Computed values

## RuTiGe in Ima2
r²SCAN results
calculated Eg: 0.0 eV

## In₄Ti₂Mg in I4/mmm
r²SCAN results
calculated Eg: 0.0 eV

## CsK2UF8 in I4/mmm
HSE results
calculated Eg: 3.4 eV

## CsAlN₄H₈ in P4/n
HSE results
calculated Eg: 4.9 eV

## PdAg₃F₈ in R3̄m
HSE results
calculated Eg: 0.0 eV

## BeLiBr₃ in P2₁/m
HSE results
calculated Eg: 5.9 eV

## Ga₂Cu₂IrNiTi₂ in P4̄m2
r²SCAN results
calculated Eg: 0.0 eV

## Pr2Be2SiO7 in P-421m
HSE results
remark: 4f levels left out
calculated Eg: 6.6 eV